DFT results

We ran r2SCAN+rVV10 on CsTe$_5$Tl (Cmcm, orthorhombic) and found that its shear modulus μ is 8 GPa and its tensile modulus is 21 GPa.
When Ga$_3$NiY$_4$ (Pmm2, orthorhombic) is calculated with DFT (r2SCAN), the shear modulus μ is 33 GPa and the tensile modulus is 85 GPa.
When SSe$_2$Y$_6$ (P2$_1$/c, monoclinic) is calculated with DFT (r2SCAN), the shear modulus μ is 34 GPa and the tensile modulus is 87 GPa.
When Cd$_3$MnTe$_4$ (I$\bar{4}$2m, tetragonal) is calculated with DFT (r2SCAN), the shear modulus μ is 14 GPa and the tensile modulus is 37 GPa.
When GaGeO$_2$ (R3m, rhombohedral) is calculated with DFT (r2SCAN), the shear modulus μ is 47 GPa and the tensile modulus is 110 GPa.
We ran DFT (r2SCAN) on AsSc$_2$Se (C2/m, monoclinic) and found that its shear modulus μ is 59 GPa and its tensile modulus is 145 GPa.
When LaO$_9$V$_3$ (P2$_1$/m, monoclinic) is calculated with DFT (r2SCAN), the shear modulus μ is 21 GPa and the tensile modulus is 59 GPa.
We ran DFT (r2SCAN) on Ba$_5$I$_4$In (I4/m, tetragonal) and found that its shear modulus μ is 9 GPa and its tensile modulus is 23 GPa.
Measurements on CdGeAs2 (I-42d) find a shear modulus of 28 GPa and a Young's modulus of 76.2 GPa. When chalcopyrite cadmium germanium diarsenide is calculated with r2SCAN+rVV10, the shear modulus μ is 31 GPa and the tensile modulus is 80 GPa.
We ran DFT (r2SCAN) on LiHfGe2 (P4/nmm) and found that its shear modulus μ is 56 GPa and its tensile modulus is 138 GPa.
When cubic K2SiH6 (Fm-3m) is calculated with r2SCAN+rVV10, the shear modulus μ is 14 GPa and the tensile modulus is 34 GPa.
We ran DFT (r2SCAN) on PScV (Pnma, orthorhombic) and found that its shear modulus μ is 103 GPa and its tensile modulus is 246 GPa.
We ran r2SCAN+U on Ba$_2$MoO$_4$ (Immm, orthorhombic) and found that its shear modulus μ is 60 GPa and its tensile modulus is 154 GPa.
When AlO$_6$TeY (P$\bar{3}$1c, trigonal) is calculated with DFT (r2SCAN), the shear modulus μ is 86 GPa and the tensile modulus is 220 GPa.
We ran DFT (r2SCAN) on IrSnTe (P2$_1$/c, monoclinic) and found that its shear modulus μ is 73 GPa and its tensile modulus is 182 GPa.
When In$_5$P$_3$S$_3$ (Cm, monoclinic) is calculated with DFT (r2SCAN), the shear modulus μ is 22 GPa and the tensile modulus is 57 GPa.
When wurtzite-kesterite copper zinc tin sulphide is calculated with DFT (r2SCAN), the shear modulus μ is 32 GPa and the tensile modulus is 84 GPa.
When Ga$_4$O$_{11}$Y$_4$ (P1, triclinic) is calculated with DFT (r2SCAN), the shear modulus μ is 73 GPa and the tensile modulus is 185 GPa.
We ran DFT (r2SCAN) on Ni$_3$Pr$_2$Rh (R$\bar{3}$m, rhombohedral) and found that its shear modulus μ is 36 GPa and its tensile modulus is 99 GPa.
When Pr2TeS (R3m) is calculated with r2SCAN+rVV10, the shear modulus μ is 42 GPa and the tensile modulus is 106 GPa.
We ran DFT (r2SCAN) on Ba$_3$P$_4$ (Fdd2, orthorhombic) and found that its shear modulus μ is 21 GPa and its tensile modulus is 53 GPa.
When YWN3 (C2/c) is calculated with DFT (r2SCAN), the shear modulus μ is 47 GPa and the tensile modulus is 117 GPa.
When C$_5$Rh$_3$Sr$_4$ (C2/m, monoclinic) is calculated with DFT-PBEsol, the shear modulus μ is 28 GPa and the tensile modulus is 75 GPa.
When Ca$_4$MnS$_5$ (I$\bar{4}$, tetragonal) is calculated with r2SCAN+rVV10, the shear modulus μ is 7 GPa and the tensile modulus is 21 GPa.